Computed values

When Mn₄Al₁₁ (P-1) is calculated with r2SCAN, the shear modulus of elasticity is 79 GPa and the E-modulus is 185 GPa.
When SiBr₂Cl (C2/m) is calculated with HSE06, the computed smallest direct gap is 5.52 eV, the crystal density is 2.20 g/cc and the decomposition energy (negative if stable) is 9 meV atom⁻¹.
When ThCu₄Au (F-43m) is calculated with r2SCAN, the average volume per atom is 15.6 Å³ per atom.
We ran r2SCAN on Zr₂TaTe₆ (C2/m) and found that its K_0 is 21 GPa.